Relaxed structures from a DFT study of interstitial Li at the Ga core of the 30° Shockley partial in GaAs (F-43m)

They can include metastable forms and reference structures, such as a clean host or a free molecule. Learned potentials proposed many of the starting structures, and made any amorphous part.

The defect in the perfect supercell (As288Ga288Li, charge -1), relaxed in r2SCAN:
577
Lattice="20.8284 -19.6372 0 20.8284 19.6372 0 0 0 16.0337" pbc="T T T"
As 20.833 -17.182 0.001
Ga 23.147 -16.363 0.002
As 16.201 -13.91 0
As 23.144 -13.911 0
Ga 18.516 -13.091 0.001
Ga 25.458 -13.093 0.001
As 11.57 -10.635 0
As 18.514 -10.638 -0.001
As 25.457 -10.639 0
Ga 13.885 -9.819 0.001
Ga 20.828 -9.82 0.001
Ga 27.77 -9.824 0.001
As 13.885 -7.366 -0.001
As 20.827 -7.366 -0.001
As 27.769 -7.369 0
Ga 30.081 -6.553 0.004
Ga 9.257 -6.547 0.001
Ga 16.199 -6.547 0
Ga 23.14 -6.548 0.001
As 9.258 -4.094 0
As 16.199 -4.094 -0.001
As 23.137 -4.094 0
As 30.085 -4.097 0
Ga 4.632 -3.274 0.001
Ga 11.571 -3.276 0.001
Ga 18.512 -3.275 0.001
Ga 25.447 -3.274 0.004
Ga 32.392 -3.267 0.008
As 4.631 -0.82 0.001
As 11.572 -0.822 0
As 18.513 -0.822 -0.001
As 32.395 -0.818 0.004
As 39.346 -0.817 0.002
Ga 0.007 0.003 0.002
Ga 6.945 -0.002 0.002
Ga 13.885 -0.004 0.001
Ga 20.825 -0.003 0.001
Ga 27.766 0.002 0.002
Ga 34.703 0.001 0.009
As 13.885 2.449 0
As 6.944 2.452 0
As 20.827 2.451 -0.001
As 27.768 2.454 -0.002
As 34.717 2.453 0
Ga 9.258 3.268 0.002
Ga 16.198 3.267 0.001
Ga 23.139 3.271 0
Ga 30.079 3.273 0.002
Ga 37.031 3.276 0.003
As 9.257 5.722 0
As 16.2 5.722 0.001
As 23.142 5.725 0
As 30.084 5.726 -0.002
Ga 11.57 6.538 0.002
Ga 18.513 6.54 0.001
Ga 25.455 6.544 0.001
Ga 32.395 6.551 0.004
As 11.57 8.993 0.001
As 18.515 8.995 0.001
As 25.457 8.998 0
Ga 13.883 9.808 0.002
Ga 20.829 9.813 0.002
Ga 27.77 9.817 0.001
As 13.883 12.266 0.001
As 20.832 12.268 0.001
As 27.772 12.271 0
Ga 16.203 13.054 0.008
Ga 23.146 13.089 0.002
As 23.146 15.543 0
Ga 18.548 16.37 0.009
As 37.07 -4.124 0.064
Ga 19.675 -16.362 2.006
As 19.673 -13.91 2.004
As 26.615 -13.912 2.004
Ga 15.042 -13.091 2.005
Ga 21.987 -13.091 2.005
As 15.043 -10.639 2.003
As 21.986 -10.638 2.003
As 28.927 -10.641 2.004
Ga 10.412 -9.818 2.006
Ga 17.356 -9.819 2.005
Ga 24.299 -9.82 2.005
As 10.414 -7.365 2.004
As 17.356 -7.366 2.003
As 24.299 -7.366 2.003
As 31.241 -7.37 2.005
Ga 33.552 -6.554 2.008
Ga 12.727 -6.548 2.005
Ga 19.669 -6.547 2.005
Ga 26.611 -6.548 2.005
As 5.788 -4.094 2.004
As 12.728 -4.095 2.004
As 19.669 -4.094 2.004
As 26.612 -4.094 2.002
As 33.554 -4.098 2.004
Ga 8.102 -3.275 2.005
Ga 15.041 -3.276 2.005
Ga 21.981 -3.274 2.006
Ga 28.923 -3.273 2.006
Ga 35.86 -3.267 2.028
As 1.161 -0.82 2.005
As 8.101 -0.821 2.005
As 15.042 -0.822 2.004
As 21.984 -0.821 2.003
As 28.925 -0.82 2.003
As 35.874 -0.817 2.004
Ga 3.475 0 2.006
Ga 10.415 -0.004 2.006
Ga 17.355 -0.004 2.005
Ga 24.296 -0.001 2.004
Ga 31.233 0.004 2.011
Ga 38.189 0.004 2.009
As 3.474 2.454 2.005
As 10.415 2.45 2.004
As 17.356 2.45 2.004
As 24.298 2.453 2.003
As 31.241 2.455 2.003
As 38.188 2.455 2.004
Ga 5.788 3.271 2.006
Ga 12.728 3.267 2.006
Ga 19.669 3.269 2.005
Ga 26.609 3.273 2.005
Ga 33.553 3.274 2.006
As 12.728 5.721 2.005
As 19.672 5.723 2.004
As 26.613 5.726 2.003
As 33.556 5.727 2.002
Ga 8.1 6.541 2.006
Ga 15.041 6.538 2.006
Ga 21.984 6.542 2.005
Ga 28.925 6.545 2.005
As 15.043 8.994 2.005
As 21.987 8.996 2.005
As 28.928 8.998 2.003
Ga 10.412 9.811 2.006
Ga 17.358 9.804 2.01
Ga 24.3 9.816 2.005
As 17.364 12.259 2.012
As 24.302 12.27 2.005
Ga 19.677 13.085 2.007
Ga 26.615 13.09 2.006
As 19.685 15.541 2.012
Ga 21.997 16.364 2.009
As 20.831 -17.183 4.008
Ga 23.146 -16.364 4.01
As 16.201 -13.91 4.007
As 23.144 -13.911 4.008
Ga 18.515 -13.091 4.009
Ga 25.457 -13.093 4.009
As 11.571 -10.639 4.007
As 18.514 -10.638 4.007
As 25.456 -10.639 4.008
Ga 13.884 -9.82 4.008
Ga 20.828 -9.819 4.009
Ga 27.769 -9.823 4.009
As 13.885 -7.367 4.008
As 20.828 -7.366 4.007
As 27.769 -7.368 4.007
Ga 30.081 -6.551 4.009
Ga 9.256 -6.546 4.009
Ga 16.198 -6.548 4.008
Ga 23.14 -6.547 4.008
As 9.257 -4.093 4.008
As 16.198 -4.094 4.008
As 23.141 -4.093 4.007
As 30.082 -4.096 4.006
As 37.035 -4.098 4.009
Ga 4.636 -3.274 4.01
Ga 11.571 -3.276 4.009
Ga 18.51 -3.275 4.008
Ga 25.453 -3.274 4.008
Ga 32.391 -3.273 4.009
As 4.631 -0.82 4.009
As 11.572 -0.822 4.008
As 18.513 -0.822 4.008
As 25.453 -0.82 4.007
As 32.399 -0.82 4.006
As 39.346 -0.819 4.009
Ga 0.005 0.002 4.01
Ga 6.945 -0.002 4.01
Ga 13.885 -0.004 4.009
Ga 20.826 -0.002 4.009
Ga 27.764 0.001 4.007
Ga 34.709 0.006 4.009
As 13.886 2.45 4.008
As 6.944 2.452 4.009
As 20.827 2.452 4.008
As 27.769 2.454 4.007
As 34.715 2.456 4.006
Ga 9.258 3.269 4.01
Ga 16.198 3.268 4.01
Ga 23.139 3.271 4.009
Ga 30.08 3.276 4.008
Ga 37.029 3.276 4.009
As 9.257 5.723 4.008
As 16.2 5.722 4.009
As 23.142 5.725 4.008
As 30.084 5.727 4.007
Ga 11.571 6.539 4.01
Ga 18.514 6.536 4.011
Ga 25.454 6.545 4.009
Ga 32.397 6.546 4.008
As 11.571 8.994 4.009
As 18.518 8.99 4.01
As 25.457 8.998 4.008
Ga 13.884 9.81 4.011
Ga 20.83 9.813 4.011
Ga 27.77 9.817 4.009
As 13.885 12.266 4.009
As 20.833 12.268 4.01
As 27.771 12.271 4.008
Ga 16.197 13.082 4.011
Ga 23.147 13.089 4.011
As 23.152 15.543 4.01
Ga 18.52 16.366 4.011
Ga 19.675 -16.362 6.013
As 19.673 -13.91 6.011
As 26.614 -13.912 6.012
Ga 15.042 -13.091 6.012
Ga 21.987 -13.091 6.013
As 15.043 -10.638 6.011
As 21.985 -10.638 6.012
As 28.927 -10.641 6.012
Ga 10.412 -9.817 6.011
Ga 17.356 -9.819 6.012
Ga 24.299 -9.82 6.013
As 10.414 -7.365 6.011
As 17.356 -7.366 6.011
As 24.298 -7.366 6.011
As 31.24 -7.37 6.011
Ga 33.552 -6.553 6.012
Ga 12.727 -6.547 6.013
Ga 19.669 -6.547 6.012
Ga 26.61 -6.548 6.011
As 5.788 -4.094 6.014
As 12.728 -4.094 6.012
As 19.668 -4.094 6.011
As 26.611 -4.094 6.011
As 33.553 -4.097 6.012
Ga 8.102 -3.275 6.015
Ga 15.041 -3.276 6.013
Ga 21.98 -3.274 6.011
Ga 28.922 -3.273 6.009
Ga 35.859 -3.267 5.992
As 1.16 -0.82 6.013
As 8.101 -0.821 6.013
As 15.042 -0.822 6.012
As 21.983 -0.821 6.011
As 28.924 -0.82 6.009
As 35.873 -0.816 6.011
Ga 3.475 0 6.014
Ga 10.415 -0.003 6.014
Ga 17.355 -0.004 6.013
Ga 24.295 0 6.012
Ga 31.233 0.004 6.004
Ga 38.188 0.004 6.012
As 3.473 2.453 6.012
As 10.415 2.45 6.013
As 17.357 2.45 6.013
As 24.297 2.453 6.011
As 31.24 2.455 6.01
As 38.188 2.455 6.011
Ga 5.787 3.271 6.014
Ga 12.728 3.267 6.014
Ga 19.67 3.268 6.014
Ga 26.609 3.273 6.011
Ga 33.553 3.275 6.01
As 12.728 5.722 6.013
As 19.672 5.722 6.014
As 26.612 5.726 6.011
As 33.556 5.727 6.011
Ga 8.1 6.541 6.013
Ga 15.041 6.539 6.015
Ga 21.985 6.542 6.014
Ga 28.925 6.546 6.012
As 15.042 8.995 6.014
As 21.987 8.997 6.014
As 28.928 8.999 6.012
Ga 10.412 9.811 6.013
Ga 17.358 9.805 6.013
Ga 24.3 9.816 6.015
As 17.363 12.26 6.007
As 24.302 12.27 6.014
Ga 19.676 13.086 6.015
Ga 26.616 13.09 6.014
As 19.683 15.541 6.007
Ga 21.996 16.364 6.012
As 20.832 -17.182 8.015
Ga 23.147 -16.364 8.018
As 16.201 -13.909 8.015
As 23.144 -13.911 8.016
Ga 18.516 -13.091 8.017
Ga 25.458 -13.094 8.018
As 11.57 -10.634 8.014
As 18.514 -10.638 8.015
As 25.456 -10.64 8.016
Ga 13.885 -9.818 8.016
Ga 20.827 -9.819 8.017
Ga 27.769 -9.824 8.017
As 13.886 -7.366 8.016
As 20.826 -7.366 8.015
As 27.768 -7.369 8.014
Ga 30.079 -6.553 8.014
Ga 9.257 -6.547 8.017
Ga 16.199 -6.547 8.017
Ga 23.139 -6.548 8.016
As 9.258 -4.094 8.017
As 16.199 -4.094 8.016
As 23.136 -4.094 8.014
As 30.083 -4.097 8.012
As 37.067 -4.122 7.955
Ga 4.632 -3.274 8.019
Ga 11.572 -3.276 8.018
Ga 18.512 -3.275 8.017
Ga 25.446 -3.274 8.011
Ga 32.39 -3.267 8.01
As 4.63 -0.821 8.017
As 11.572 -0.822 8.017
As 18.513 -0.822 8.016
As 25.454 -0.82 8.014
As 32.394 -0.818 8.008
As 39.344 -0.817 8.016
Ga 0.006 0.003 8.019
Ga 6.945 -0.002 8.018
Ga 13.885 -0.004 8.018
Ga 20.826 -0.003 8.017
Ga 27.765 0.002 8.013
Ga 34.701 0.002 8.009
As 13.886 2.45 8.017
As 6.944 2.451 8.017
As 20.828 2.451 8.017
As 27.768 2.454 8.014
As 34.716 2.454 8.013
Ga 9.257 3.269 8.018
Ga 16.199 3.267 8.018
Ga 23.14 3.271 8.017
Ga 30.079 3.274 8.013
Ga 37.03 3.276 8.014
As 9.257 5.723 8.017
As 16.2 5.722 8.017
As 23.142 5.725 8.017
As 30.084 5.727 8.015
Ga 11.57 6.538 8.018
Ga 18.513 6.54 8.019
Ga 25.455 6.544 8.017
Ga 32.395 6.553 8.011
As 11.57 8.993 8.016
As 18.515 8.995 8.018
As 25.457 8.998 8.017
Ga 13.882 9.808 8.02
Ga 20.829 9.813 8.019
Ga 27.77 9.817 8.018
As 13.882 12.267 8.017
As 20.831 12.269 8.018
As 27.772 12.271 8.017
Ga 16.202 13.056 8.014
Ga 23.145 13.089 8.019
As 23.145 15.543 8.018
Ga 18.546 16.37 8.014
Ga 35.931 -3.318 9.919
Ga 19.677 -16.363 10.021
As 19.672 -13.91 10.02
As 26.614 -13.912 10.021
Ga 15.044 -13.088 10.018
Ga 21.987 -13.092 10.021
As 15.043 -10.636 10.019
As 21.985 -10.639 10.02
As 28.927 -10.642 10.02
Ga 10.413 -9.818 10.021
Ga 17.357 -9.818 10.021
Ga 24.298 -9.822 10.021
As 10.414 -7.366 10.02
As 17.357 -7.365 10.02
As 24.296 -7.368 10.019
As 31.241 -7.371 10.017
Ga 26.608 -6.551 10.018
Ga 33.556 -6.562 10.028
Ga 12.728 -6.548 10.021
Ga 19.67 -6.547 10.021
As 5.787 -4.094 10.022
As 12.729 -4.094 10.021
As 19.669 -4.094 10.02
As 26.599 -4.096 10.015
As 33.557 -4.094 10.023
Ga 8.101 -3.275 10.022
Ga 15.042 -3.276 10.021
Ga 21.981 -3.274 10.021
Ga 28.902 -3.268 9.997
As 1.161 -0.82 10.021
As 8.101 -0.821 10.021
As 15.042 -0.822 10.021
As 21.984 -0.821 10.02
As 28.925 -0.817 10.019
As 35.87 -0.823 10.023
Ga 3.476 0 10.022
Ga 10.415 -0.004 10.022
Ga 17.355 -0.004 10.022
Ga 24.295 -0.001 10.019
Ga 31.237 0.001 10.009
Ga 38.198 0.002 10.028
As 10.414 2.45 10.021
As 3.474 2.453 10.021
As 17.356 2.45 10.021
As 24.298 2.452 10.02
As 31.238 2.454 10.019
As 38.188 2.454 10.017
Ga 5.788 3.271 10.022
Ga 12.728 3.267 10.022
Ga 19.669 3.268 10.022
Ga 26.609 3.273 10.02
Ga 33.541 3.292 9.997
As 12.728 5.721 10.021
As 19.671 5.723 10.022
As 26.613 5.726 10.02
As 33.555 5.739 10.015
Ga 8.1 6.541 10.022
Ga 15.042 6.537 10.023
Ga 21.984 6.542 10.022
Ga 28.925 6.546 10.02
As 15.043 8.992 10.021
As 21.986 8.997 10.022
As 28.928 8.999 10.02
Ga 10.412 9.809 10.022
Ga 17.357 9.808 10.025
Ga 24.3 9.816 10.022
As 17.36 12.267 10.024
As 24.301 12.27 10.022
Ga 19.676 13.085 10.023
Ga 26.615 13.09 10.023
As 19.675 15.541 10.024
Ga 21.992 16.364 10.025
As 20.831 -17.182 12.025
Ga 23.146 -16.364 12.027
As 16.206 -13.898 12.024
As 23.142 -13.912 12.025
Ga 18.521 -13.084 12.026
Ga 25.456 -13.096 12.026
As 11.571 -10.636 12.024
As 18.516 -10.633 12.024
As 25.452 -10.643 12.024
Ga 13.885 -9.819 12.025
Ga 20.83 -9.817 12.026
Ga 27.765 -9.831 12.026
As 13.885 -7.366 12.024
As 20.828 -7.364 12.024
As 27.759 -7.377 12.024
Ga 30.074 -6.583 12.026
Ga 9.257 -6.547 12.026
Ga 16.199 -6.548 12.025
Ga 23.141 -6.547 12.025
As 9.258 -4.094 12.025
As 16.199 -4.094 12.024
As 23.139 -4.093 12.024
As 30.005 -4.124 12.022
As 37.027 -4.094 12.026
Ga 4.633 -3.274 12.027
Ga 11.571 -3.276 12.026
Ga 18.512 -3.276 12.025
Ga 25.449 -3.272 12.025
Ga 32.273 -3.32 12.026
Li 34.71 -2.455 12.026
As 4.631 -0.82 12.026
As 11.571 -0.822 12.025
As 18.513 -0.822 12.025
As 25.453 -0.82 12.023
As 32.402 -0.823 12.022
As 39.353 -0.818 12.026
Ga 0.013 0.004 12.028
Ga 6.945 -0.002 12.027
Ga 13.885 -0.005 12.026
Ga 20.826 -0.003 12.025
Ga 27.763 0.002 12.024
Ga 34.712 0.132 12.027
As 13.885 2.449 12.025
As 6.944 2.452 12.025
As 20.827 2.451 12.025
As 27.768 2.454 12.023
As 34.716 2.536 12.022
Ga 9.258 3.268 12.027
Ga 16.198 3.267 12.027
Ga 23.139 3.271 12.025
Ga 30.079 3.276 12.024
Ga 37.057 3.292 12.026
As 9.256 5.722 12.025
As 16.2 5.721 12.026
As 23.142 5.724 12.025
As 30.084 5.727 12.024
Ga 11.57 6.537 12.027
Ga 18.513 6.538 12.027
Ga 25.455 6.544 12.025
Ga 32.395 6.549 12.025
As 11.569 8.992 12.025
As 18.516 8.993 12.027
As 25.457 8.998 12.025
Ga 13.884 9.8 12.028
Ga 20.829 9.813 12.028
Ga 27.77 9.817 12.026
As 13.886 12.258 12.025
As 20.831 12.269 12.026
As 27.772 12.271 12.025
Ga 16.195 13.075 12.028
Ga 23.146 13.089 12.027
As 23.147 15.543 12.026
Ga 18.525 16.371 12.028
Ga 19.677 -16.363 14.032
As 19.673 -13.91 14.029
As 26.614 -13.912 14.029
Ga 15.044 -13.088 14.032
Ga 21.987 -13.092 14.031
As 15.043 -10.636 14.029
As 21.985 -10.638 14.029
As 28.927 -10.642 14.029
Ga 10.412 -9.818 14.03
Ga 17.357 -9.818 14.03
Ga 24.298 -9.822 14.031
As 10.414 -7.366 14.029
As 17.357 -7.365 14.029
As 24.297 -7.367 14.029
As 31.242 -7.37 14.032
Ga 26.609 -6.551 14.032
Ga 33.557 -6.563 14.026
Ga 12.728 -6.548 14.03
Ga 19.67 -6.547 14.03
As 5.788 -4.094 14.03
As 12.728 -4.095 14.029
As 19.669 -4.094 14.028
As 26.601 -4.096 14.031
As 33.559 -4.095 14.025
Ga 8.101 -3.275 14.031
Ga 15.042 -3.276 14.03
Ga 21.981 -3.274 14.03
As 1.162 -0.819 14.031
As 8.101 -0.821 14.03
As 15.042 -0.823 14.029
As 21.983 -0.821 14.029
As 28.926 -0.818 14.026
As 35.873 -0.823 14.026
Ga 3.477 0 14.032
Ga 10.415 -0.004 14.031
Ga 17.355 -0.004 14.03
Ga 24.295 -0.001 14.03
Ga 31.238 0.001 14.04
Ga 38.2 0.001 14.028
As 10.414 2.45 14.03
As 17.356 2.45 14.03
As 3.474 2.454 14.03
As 24.297 2.452 14.028
As 31.239 2.453 14.026
As 38.189 2.454 14.032
Ga 5.788 3.271 14.031
Ga 12.728 3.266 14.031
Ga 19.669 3.268 14.031
Ga 26.609 3.273 14.029
As 12.728 5.721 14.03
As 19.672 5.723 14.03
As 26.612 5.726 14.028
As 33.555 5.738 14.031
Ga 8.1 6.54 14.031
Ga 15.042 6.536 14.032
Ga 21.984 6.542 14.031
Ga 28.925 6.546 14.03
As 15.043 8.992 14.031
As 21.987 8.997 14.03
As 28.928 8.998 14.029
Ga 10.412 9.809 14.032
Ga 17.356 9.808 14.031
Ga 24.3 9.816 14.031
As 17.361 12.266 14.028
As 24.302 12.27 14.03
Ga 19.676 13.085 14.033
Ga 26.615 13.09 14.031
As 19.676 15.541 14.028
Ga 21.992 16.364 14.03
Ga 28.904 -3.268 14.052
Ga 35.933 -3.319 14.138
Ga 33.542 3.291 14.051
As 25.455 -0.82 16.032
